Compound, Space group, System, Method, Remark, Result, experimental value
MgKH3, Pm-3m, (001)-plane biaxial strain: +0.75%, PBE+D3, without LO-TO splitting, highest zone-center phonon 1193 cm⁻¹, -
ordered Zr0.5Ti0.5O2, Cmmm, +0.75% uniaxial strain parallel to [001], rigid-ion Morse (force field), -, "energy relative to the unstrained cell 0.683 meV/atom; uniaxial stress, positive in tension 2.509 GPa", -
zinc-blende AlP, -, (110)-plane biaxial strain: +2.4%, PBE, -, density 2.222 g/cm³; mean distance to the nearest neighbour 2.401 Å; shortest distance from Al to its first shell of neighbours 2.401 Å; longest distance from Al to its first shell of neighbours 2.429 Å; strain normal to the (110) plane -1.318 %, "unstrained AlP (cubic, F-43m): density 2.4 g/cm³ (300 K)"
RuTiP, P-62m, using the ScRuP cell parameters, PBEsol, -, density of states within about 0.2 eV of the Fermi level 0.950 states/eV per atom, -